Task: estimate the rMS-RPBEl result for CaSiO₂S (space group P4mm).
Answer: formation enthalpy -2.06 eV per atom

Task: estimate the r2SCAN+SOC result for InGa₄Sb₅ (space group I-4m2).
Answer: formation enthalpy -0.22 eV per atom

Task: estimate the DFT (LDA) result for Cd₂MgSeTe₂ (space group Imm2).
Answer: formation enthalpy -0.60 eV per atom

Q: What does PET-MAD-S 1.6+D3(BJ) (machine-learned potential) give for RbHg₂InSe₄ (space group I222)?
A: The formation enthalpy is -0.69 eV per atom.

Q: What does DFT-PBEsol give for Ta₂Al (space group Cmcm)?
A: The formation enthalpy is -0.12 eV per atom.
Experiment gives Ta2Al (P42/mnm) a formation enthalpy of -34.2 kJ/mol (298 K, Knudsen effusion mass spectrometry).

Task: estimate the DFT-PBEsol result for Ba₂MgB₂O₆ (space group C2/m).
Answer: formation enthalpy -2.85 eV per atom

Task: estimate the AM05 result for HfTi₂InB (space group P4/mmm).
Answer: formation enthalpy -0.40 eV per atom

Q: What does SCAN+rVV10 give for ScPd2Mg2 (space group P-3m1)?
A: The formation enthalpy is -0.70 eV per atom.

Q: What does DFT (LDA) give for silver aluminate (space group I-42d)?
A: The formation enthalpy is -2.07 eV per atom.

Q: What does SCAN give for SnMoO₄ (space group I4₁md) (remark: not the ground state; doubtful: it includes the strain energy of another functional's geometry)?
A: The formation enthalpy is -1.98 eV per atom.

Task: estimate the WC result for LiYS₂ (space group P-3m1).
Answer: formation enthalpy -1.88 eV per atom

Q: What does mBEEF give for Y₂Ir₂In (space group Immm)?
A: The formation enthalpy is -0.82 eV per atom.

Q: What does DFT-r2SCAN give for Zr₂AlN₃ (space group Immm)?
A: The formation enthalpy is -1.57 eV per atom.

Q: What does LAK give for Ga5PAs3Sb (space group R3m) (remark: doubtful: it includes the strain energy of another functional's geometry)?
A: The formation enthalpy is -0.41 eV per atom.

Task: estimate the DFT-HSE06 result for CaCu₂AlS₄ (space group I-42m) (remark: doubtful: it includes the strain energy of another functional's geometry).
Answer: formation enthalpy -1.03 eV per atom

Q: What does PET-OMat-S (machine-learned potential) give for HfZr₃Cu₂ (space group P4mm)?
A: The formation enthalpy is -0.14 eV per atom.

Task: estimate the PET-OMat-S+D3(BJ) (machine-learned potential) result for Cs₂SiCl₅Br (space group I4mm).
Answer: formation enthalpy -1.81 eV per atom

Task: estimate the DFT-PBEsol result for Al₅P₄Sb (space group I-4m2).
Answer: formation enthalpy -0.45 eV per atom

Task: estimate the DFT-r2SCAN result for NaFeO6Cl (space group P312).
Answer: formation enthalpy -0.49 eV per atom

Q: What does r2SCAN+D3(BJ)-ATM give for HgIn₄As₄O (space group R3m) (remark: doubtful: it includes the strain energy of another functional's geometry)?
A: The formation enthalpy is -0.36 eV per atom.

Task: estimate the optB86b-vdW result for Ca₂CuO₄ (space group I4/mmm).
Answer: formation enthalpy -2.08 eV per atom

Task: estimate the DFT (LDA) result for Ta₃Nb₃Ir₂ (space group Pmm2) (remark: doubtful: it includes the strain energy of another functional's geometry).
Answer: formation enthalpy -0.43 eV per atom

Q: What does DFT (LDA) give for AuAgCu (space group Imm2)?
A: The formation enthalpy is 0.00 eV per atom.

Task: estimate the DFT-r2SCAN result for Zr₂PdN (space group P6₃/mmc).
Answer: formation enthalpy -1.17 eV per atom